Calculated properties

Mn₂NiAuSb₂ [R3m], -1% biaxial strain in the (0001) plane
functional: DFT-PBE
(0001) out-of-plane strain: 0.975 %

Li₂NbBiO₆ [R3̄], +0.8% biaxial strain in the (0001) plane
functional: DFT-PBEsol
(0001) out-of-plane strain: -0.729 %